[DFT-PBEsol] W2MoAl (space group Ama2), V substituting for Mo, 1 in 8: substitution energy E_sub = -0.13 eV
[r2SCAN+SOC] Sr2PtNSb (space group P4/mmm), In substituting for Sb, 1 in 6: substitution energy E_sub = 1.40 eV
[r2SCAN+SOC] NbPt12Al3 (space group P4/mmm), In substituting for Al (site 2 of 2), 1 in 6 (remark: doubtful: it includes the strain energy of another functional's geometry): substitution energy E_sub = 1.20 eV
[r2SCAN+rVV10] RuAl6 (space group Cmcm), Mg_Ru center, 1-in-4 replacement: substitution energy E_sub = 4.39 eV
[DFT-PBEsol] Ge9Si5 (space group Cm), Al_Ge center (site 2 of 9), 1-in-27 replacement: substitution energy E_sub = 0.42 eV
[r2SCAN+D3(BJ)-ATM] TiSn2O6 (space group P4_2/mnm), F_O center (site 2 of 2), 1-in-24 replacement: substitution energy E_sub = -0.09 eV
[BEEF-vdW] Ba2HfFeO6 (space group Fm-3m), Cl substituting for O, 1 in 18 (remark: doubtful: it includes the strain energy of another functional's geometry): substitution energy E_sub = 0.88 eV
[DFT (LDA)] SbAsS3 (space group Pnma), Se_S center (2-fold site), 1-in-24 replacement (remark: doubtful: it includes the strain energy of another functional's geometry): substitution energy E_sub = 0.45 eV
[DFT-HSE06] Ni4AuAl3 (space group P4/mmm), Zn_Al center (site 1 of 3), 1-in-12 replacement: substitution energy E_sub = 1.07 eV
[DFT (LDA)] gahnite (ZnAl2O4), Sc_Zn center, 1-in-8 replacement (remark: doubtful: it includes the strain energy of another functional's geometry): substitution energy E_sub = -1.29 eV
[DFT-PBEsol] Ti2O3 (space group Immm), N_O center (site 1 of 2), 1-in-27 replacement: substitution energy E_sub = 2.03 eV
[MACE-MPA-0 (machine-learned potential)] MnCo2InN (space group P2/m), Bi substituting for In, 1 in 6 (remark: not the ground state): substitution energy E_sub = 1.02 eV
[DFT (LDA)] La4SbP2Se (space group P2/m), C substituting for P (site 1 of 2), 1 in 8 (remark: doubtful: it includes the strain energy of another functional's geometry): substitution energy E_sub = 4.32 eV
[PET-OMat-S (machine-learned potential)] rock-salt PuP, S_P center, 1-in-16 replacement: substitution energy E_sub = -1.35 eV
[DFT (LDA)] MgCu2SiS4 (space group Pmn21), Ag substituting for Cu, 1 in 8 (remark: doubtful: it includes the strain energy of another functional's geometry): substitution energy E_sub = 0.53 eV
[SevenNet-l3i5 (machine-learned potential)] CuGa5 (space group I4/mcm), Co_Cu center, 1-in-4 replacement: substitution energy E_sub = -1.01 eV
[rVV10] Nb2W2S5Se3 (space group P1), Sb substituting for Se (site 3 of 3), 1 in 6: substitution energy E_sub = 1.97 eV
[DFT-PBEsol] Hf3NbC4 (space group Cmmm), Si_C center (next to 4 Hf and 2 Nb), 1-in-16 replacement: substitution energy E_sub = 2.90 eV
[HSE06+D3(BJ)] beta-GaS, Sb_S center, 1-in-16 replacement (remark: doubtful: it includes the strain energy of another functional's geometry): substitution energy E_sub = 3.28 eV
[DFT (LDA)] wolframite-type ScNbO4 (space group P2/c), La_Sc center, 1-in-4 replacement (remark: doubtful: it includes the strain energy of another functional's geometry): substitution energy E_sub = 0.54 eV
[DFT-HSE06] PtS (space group P4_2/m), C_S center, 1-in-16 replacement: substitution energy E_sub = 4.52 eV
[SevenNet-0 (machine-learned potential)] FeCo2PtNi4 (space group Pmmm), Zn_Fe center, 1-in-4 replacement: substitution energy E_sub = -0.29 eV
[DFT (LDA)] ordered In0.5Ga0.5As (space group I-42m), Ge_In center (site 1 of 2), 1-in-8 replacement (remark: doubtful: it includes the strain energy of another functional's geometry): substitution energy E_sub = 0.95 eV
[MACE-MPA-0 (machine-learned potential)] La5Zn2Sn (space group I4/mcm), Cu substituting for Zn, 1 in 8: substitution energy E_sub = 0.33 eV